Computed values

Task: estimate the r2SCAN ΔSCF on r2SCAN+rVV10 geometries result for an Al atom (in C3H7AlO; bonded to O, and to 3 O of the surface) of the adsorbed product of the step O-H* + O-AlMe(OiPr)* → (O)2Al(OiPr)* + CH4 (earlier: AlMe2(OiPr) monomer binds at O-H and loses Me as CH4) on HfO₂(1̄11) (monoclinic, hydroxylated, 2.3 terminal OH nm⁻² + 2.3 bridging OH nm⁻²) (at a coverage of 0.76/nm²) (remark: its lab check passed, but had no case like this; its calibration, in a metal, may not carry over; the product may have lower forms).
Answer: BE(Al 2p3/2) relative to E_vac of the surface prior to adsorption (single-line experimental calibration) 78.68 eV

Q: What does harmonic transition-state theory on r2SCAN+rVV10//rev-vdW-DF2 give for the reaction CH₃OH* + Cl* → CH₃O* + HCl* on Rh(211) precovered with 5.6 Cl per nm² (surface cell area 1.07 nm²) (remark: the same calculation in rev-vdW-DF2 missed its lab check on clean surfaces' barriers; the slab's lower magnetic state isn't used)?
A: The log10 of the forward reaction rate per site in s⁻¹ at unit coverages and 200 °C is 1.1, the log10 of the forward reaction rate per site in s⁻¹ at unit coverages and 300 °C is 3.1, the log10 of the forward reaction rate per site in s⁻¹ at unit coverages and 400 °C is 4.5 and the log10 of the reverse rate constant in s⁻¹ at 300 °C, per site at unit coverages is 11.3.

Task: estimate the r2SCAN-D4//ωB97X-D3(BJ) result for the gas-phase ligand exchange Ni(dmap)2 + AlH3 → NiH(dmap) + AlH2(dmap) (dmap: 1-dimethylamino-2-propoxide) (remark: not checked against measurements; the saddle lies below the separated products; spin-contaminated).
Answer: Δ‡H at 298 K (singlet PES, referenced to separated reactants) -150.4 kJ/mol

Task: estimate the DD-RSH-CAM result for a substitutional Cr impurity at the Si site (Cr_{Si}) in zircon-type O₄SiZr (remark: this method missed its lab check on levels).
Answer: emission linewidth at 300 K for hole capture by the -1 charge state 0.87 eV

Task: estimate the LAK on r2SCAN geometries result for GaN (P63mc) at a doping level of 2.7×10²¹ cm⁻³ (6.25% substitution of Ga by Ti) (periodic array of neutral dopants, undoped r2SCAN lattice, site symmetry m, no SOC) (remark: not checked against measurements; another form is close in energy, and other methods may prefer it; dopant states pin the Fermi level, so the carrier count is an estimate).
Answer: percentage contribution of titanium to the conduction band minimum (CBM) 0.8 % and difference in conduction band edge energy between spin channels (minority minus majority) 0.019 eV

Task: estimate the r2SCAN meta-GGA result for an O atom (bonded to 1 In and 2 Ga; 2.71 Å from the defect) at an O vacancy with one H 4.3 Å away (charge -1; as H on metal; the missing O was bonded to 1 In and 2 Ga; the metals nearest to the vacant site are Ga at 1.6 Å, Ga at 1.7 Å, In at 1.8 Å, Ga at 2.7 Å and Ga at 4.2 Å) in amorphous indium-gallium oxide (1:1 In:Ga) (remark: not checked against measurements; a learned potential made the glass; metals trap two of the electrons, and in HSE06 such forms are almost never as stable as charge +1; without the cell's charged background, about 0.2 eV higher per unit of positive charge; with the core hole its sign may differ).
Answer: O 1s binding energy shift without final-state effects, relative to the O average in the defect-free film 0.35 eV and initial-state O 1s core-level binding energy shift relative to the same atom in the defect-free structure 0.16 eV

Q: What does DD-r2SCAN give for a substitutional Ga impurity at the Al site paired with the O vacancy (Ga_{Al}–V_{O}) in α-Al₂O₃ (R3̄c, rhombohedral) (total spin moment of 0 μB in the +2 charge state and 1 μB in the +1 charge state, with a metastable structure in the +1 charge state) (remark: one charge is never the lowest (negative U); such values missed their lab check)?
A: The classical (Franck-Condon) emission energy for radiative electron capture at charge +2 is 4.03 eV, the E_opt (vertical), electron photoionization to the conduction band from charge +1 is 7.21 eV, the vertical photoluminescence energy for hole capture at charge +1 is 2.94 eV and the vertical hole photoionization energy of the defect in charge state +2 is 6.12 eV.

Task: estimate the rev-vdW-DF2 result for the band of the umbrella of SiH3 bonded to Si (one mode per cell) at the reacting site after the step Si2H6(g) → Si2H5* + H* (at two bonded surface atoms (bare Si and bare Ge)) on otherwise H-terminated Si(110) (cell area 1.3 nm²) (remark: not checked against measurements; the product may have lower forms).
Answer: I_IR per cell (E ⊥ surface) 28 km/mol

Q: What does DFT (PBEsol) give for Nb_5 on clean β-Si₃N₄(0001) (most favorable adsorption geometry found, cluster unreacted with the surface) (remark: the same calculation in r2SCAN+rVV10 missed its lab check; an atom lies within the surface; the program warned about an electronic state; a cluster reacted with the surface in this method; the surface is metastable, as it has a lower form; the flat form isn't level)?
A: The average binding energy per atom of the supported cluster, free-atom reference (positive = bound) is 7.39 eV.

Task: estimate the r2SCAN meta-GGA result for a substitutional F impurity at the S site paired with a substitutional Ta impurity at the Mo site (F_{S}–Ta_{Mo}) in 2H-MoS₂ (P6₃/mmc, hexagonal) (2H structure, lattice parameters fixed at measured values, net charge 0) (remark: such values missed their lab check, which had only other elements).
Answer: average change in sulfur 2p binding energy from its perfect-crystal value for 2 atoms 3.4 Å from the defect center (initial-state approximation) 0.04 eV, initial-state Mo 3d core-level binding energy shift relative to the pristine crystal for an atom 4.0 Å from the defect center -0.12 eV, average change in sulfur 2p binding energy from its perfect-crystal value for 2 atoms 4.1 Å from the defect center (initial-state approximation) 0.07 eV and initial-state S 2p core-level binding energy shift relative to the pristine crystal for an atom 4.5 Å from the defect center 0.14 eV

Task: estimate the r2SCAN-D4//ωB97X-D3(BJ) result for the loss of N₂ from Cr(CO)₅(N₂) to give Cr(CO)₅ in the gas phase (remark: not checked against measurements).
Answer: ΔE_diss(0 K) 1.02 eV

Task: estimate the r2SCAN ΔSCF on r2SCAN+rVV10 geometries result for an O atom (bonded to H and C; donating an H bond to O) of intact adsorbed acetylacetone (enol) on wurtzite ZnO(101̄0) face after fluorination to 11.9 F atoms per nm² (at a coverage of 0.75/nm²) (remark: its lab check passed, but had no case like this; the surface is metastable, as it has a lower form; at best metastable, as a reacted form is lower; a bond of the surface opens).
Answer: BE(O 1s) relative to E_vac of the surface prior to adsorption (single-line experimental calibration) 540.09 eV, O 1s chemical shift referenced to the substrate's own O 1s line 2.92 eV, initial-state component of the O 1s binding energy shift with respect to the substrate line 1.42 eV and final-state relaxation term in BE(O 1s) − BE(substrate O 1s) 1.50 eV

Q: What does ωB97M-V/SMD//B3LYP-D4 give for the aqueous cleavage of the B-O bond of B(OH)F-OSi(OH)3 (a cluster model of borosilicate glass) by water (helped by H3PO4) (3 further explicit waters, etchant at 1 mol/L, associative path) (remark: this method missed its lab check; no saddle was found, so a constrained structure stands in for it)?
A: The ΔG(isolated reactants → B–O cleavage TS4) at 25 °C is 37.3 kJ/mol.

Q: What does transition-state theory on HSE06-D3(BJ)//r2SCAN+rVV10 give for the reaction AsH* → As* + H* (decomposition of an adsorbed fragment; the group's H moves to a surface Ge atom that is two bonds from its site) bridging the two atoms of one dimer (Ge and Ge) on otherwise clean Ge(001)-2×1 (2.56 nm² cell) (remark: r2SCAN+rVV10 missed its lab check on barriers)?
A: The log₁₀ of the first-order rate constant for barrier crossing at 300 °C, in s⁻¹ is 2.6, the log₁₀ of the first-order rate constant for barrier crossing at 400 °C, in s⁻¹ is 4.2 and the log₁₀ of the first-order rate constant for barrier crossing at 500 °C, in s⁻¹ is 5.3.

Task: estimate the DFT-LDA result for Ruddlesden-Popper Ba4Hf3O10 ((001) film at 0% biaxial strain, space group I4/mmm) (remark: not checked against measurements; its symmetry isn't settled).
Answer: energy of the strained cell relative to the stress-free cell 0.0 meV per formula unit and average in-plane normal stress (positive in tension) 0.0 GPa

Task: estimate the ωB97M-V//ωB97X-D3(BJ) result for gaseous WCl4(NCMe) (name: (acetonitrile)tetrachlorotungsten) (remark: not checked against measurements).
Answer: adiabatic electron affinity (AEA) for forming the rearranged anion 2.18 eV

Task: estimate the r2SCAN+rVV10 result for In5 cluster adsorbed on clean InP(110) (most favorable stacked or standing-up configuration).
Answer: min. d(In–In), intracluster 2.87 Å, nearest-neighbour distance to surface P 2.67 Å, Bader charge transfer from the cluster to the support (positive when the cluster loses electrons) 1.20 e, m_s of the cluster (Hirshfeld, net) 0.4 μ_B and adhesion energy relative to the free cluster frozen in its supported geometry (positive = bound) 5.69 eV

Q: What does ωB97X-D3(BJ) give for an intermediate of the gas-phase ligand exchange Ti(N(CH3)2)2Cl2 + Al(CH3)3 → Ti(N(CH3)2)2(CH3)Cl + Al(CH3)2Cl (on the singlet surface, new bonds made with the old ones still present)?
A: The ΔS with respect to the free reactants at 298 K and 1 bar is -201.4 J/(mol K) and the Hirshfeld charge of the first reactant fragment is 0.07 e.

Task: estimate the harmonic transition-state theory on rev-vdW-DF2 result for the reaction MoH2Cp2* → MoH2(cyclo[CCHCHCHCH])(Cp)* + H* on Mo(321) precovered with 10.8 O per nm² (surface cell area 1.67 nm²) (remark: this method missed its lab check on clean surfaces' barriers; an adsorbate's ring lies on the surface, and has nearly left its metal; an adsorbed state may be short-lived; it may split as it lands; the barrier may be too low, as DFT didn't follow the whole path; the path may rise further; only an estimate, as no saddle converged; may be too fast, as any rise to the separated fragments isn't counted).
Answer: lg(k_fwd/s⁻¹) at 200 °C 8.4, lg(k_fwd/s⁻¹) at 300 °C 9.2 and lg(k_fwd/s⁻¹) at 400 °C 9.7

Task: estimate the HSE06 on r2SCAN+rVV10 geometries result for tetragonal (P42/nmc) ZrO2 with In on 6.25% of the cation sites and compensating vacancies on 1.56% of the O sites (clamped to the polar phase's (111) plane at 0% biaxial strain, in its own lowest orientation, one quasi-random Zr30In2O63 cell) (remark: the same calculation in r2SCAN+rVV10 missed its lab check).
Answer: total energy relative to the ferroelectric orthorhombic (Pca2_1) film 20.4 meV per formula unit

Task: estimate the transition-state theory on r2SCAN+rVV10 with rev-vdW-DF2's prefactor result for a lone Sb adatom on Ti-terminated TiN(111) with nothing else adsorbed (remark: this method missed its lab check on barriers; the program warned about an electronic state; the slab's magnetism may be an artefact; only a scale, as the barrier is under 3 kT).
Answer: surface-diffusion hop rate per path, lowest-barrier direction, 400 °C 1.1e+11 s⁻¹

Q: What does RPBE//rev-vdW-DF2 give for Ti(N(CH3)2)3Cp adsorbed on Si-terminated C54-TiSi2(111) precovered with 2.8 (Cp) per nm² (surface cell area 1.82 nm²) (remark: the same calculation in rev-vdW-DF2 missed its lab check on clean surfaces; it binds differently on the clean surface)?
A: The ΔE_ads relative to the clean surface (positive = weaker adsorption) is 0.03 eV.

Task: estimate the HSE06 hybrid DFT result for V_O–N complex near the a-HfO₂/a-SiO₂ interface, model 2 (at a depth of 0.3 Å in amorphous HfO₂ from interface 1) (remark: one site in one model).
Answer: net spin moment, q = +1 0.00 μ_B, shortest bond length of the N atom, to O, charge state +1 1.445 Å and IAO-based partial atomic charge on N at total charge +1 -0.62 e

Task: estimate the ωB97M-V//ωB97X-D3(BJ) result for the protonolysis reaction Rh(CH₂CHCH₂)(CO)₂(g) + HBr(g) → RhBr(CO)₂(g) + CH₃CHCH₂(g).
Answer: Eckart tunneling correction factor for the highest transition state at 100 °C 2.1, Eckart tunneling correction factor for the highest transition state at 200 °C 1.6, Eckart tunneling correction factor for the highest transition state at 300 °C 1.4 and Eckart tunneling correction factor for the highest transition state at 400 °C 1.3